Calculated properties

At the PET-MAD-S 1.6 (machine-learned potential) level, F₅FrGe₂ [I4/mmm] (remark: without LO-TO splitting) shows a highest zone-center phonon of 241 cm-1. According to PET-MAD-S 1.6 (machine-learned potential), AsGa₅P₂Sb₂ [I-4m2] has a formation energy of -0.3 eV/atom. At the HSE06+D3(BJ) level, Br₂GdH [P6₃/mmc] shows a volume of 22 Å³/atom. According to rVV10, WReSSe3 [Pmn21] has a density of states within about 0.4 eV of the Fermi level of 0.391 states/eV per atom. According to BEEF-vdW, IrNiW₂ [Pmm2] (+3% uniaxial deformation along [100], cell otherwise fixed) has a calculated band gap of 0.0 eV. At the r2SCAN level, L12 Ni₃Si (remark: without LO-TO splitting) shows a highest zone-center phonon of 338 cm-1. At the PET-OMAD-S (machine-learned potential) level, AsB₃N₂ [I-4m2] shows a volume of 8 Å³/atom. At the TASK level, Ca₂CsKSb₂ [P4mm] shows an electron effective mass of 0.82 m_e. According to r2SCAN+SOC, BPt₂ [P6₃/mmc] (strained +2.25% in shear between [0001] and [11-20]) has a calculated band gap of 0.0 eV. At the optB88-vdW level, 1T-PtS₂ [P-3m1] ((10-10) in-plane biaxial strain of -1.5%) shows a lowest optical phonon at the zone centre (negative if imaginary) of 286.4 cm⁻¹. According to HSE06, Zn2HfO4 [C2/m] (-0.5% biaxial strain in the (010) plane) (remark: without LO-TO splitting) has a highest zone-center phonon of 747 cm-1. At the HSE12 level, Y2SiTe [C2/m] shows a calculated band gap of 0.0 eV. At the PET-MAD-S 1.6 (machine-learned potential) level, Cu₂GeTe₄Zn [I-42m] (uniaxially strained by +1.5% along [100]) (remark: without LO-TO splitting) shows a highest zone-center phonon of 218 cm-1. At the PBEsol level, AlGeMn₂ [I4mm] (+2% uniaxial deformation along [110], cell otherwise fixed) shows a lowest optical phonon at the zone centre (negative if imaginary) of 106.3 cm⁻¹. According to r2SCAN, AuBaO₂ [C2/m] has a mean distance to the nearest neighbour of 2.196 Å, a lattice constant a of 7.343 Å, a lattice constant b of 10.18 Å, a lattice constant c of 3.866 Å, a β of the conventional cell of 90.20 ° and a mean distance from the Ba site to its 6 nearest neighbours of 2.728 Å. According to PBEsol, F₆PdSn [R-3] ((0001)-plane biaxial strain: +1.5%, cell clamped out of plane) has a density of states within about 0.2 eV of the Fermi level of 0.609 states/eV per atom, an energy relative to the unstrained cell of 0.215 meV/atom and a mean in-plane stress, positive in tension of 0.218 GPa. According to rVV10, Ag₂BiCl₆Na [R3] (remark: doubtful: it includes the strain energy of another functional's geometry) has a formation energy of -1.1 eV/atom. According to r2SCAN, CaMg₂S₃ [Immm] has an electron effective mass of 0.46 m_e. At the r2SCAN level, Mg2Zn3S3Se2 [R3m] (remark: without LO-TO splitting) shows a highest zone-center phonon of 390 cm-1. According to LDA, STeW [P-3m1] ((0001) in-plane biaxial strain of +1.6%) (remark: doubtful: the gap is so narrow that the bands may be crossed or inverted) has a calculated band gap of 0.1 eV. According to HSE06, Cl₄Cs₂Yb [I4/mmm] ((001)-plane biaxial strain: +1.5%, cell clamped out of plane) has a calculated band gap of 2.8 eV. According to LAK, ordered ZnS₀.₄Te₀.₆ [I-4m2] has a volume of 26 Å³/atom. At the PBEsol level, BaCaMo₄O₈ [Amm2] shows a lowest optical phonon at the zone centre (negative if imaginary) of 83.75 cm⁻¹. At the MS-PBEl level, HfMoS₃Te [P3m1] (at 2 GPa) shows a calculated band gap of 0.0 eV.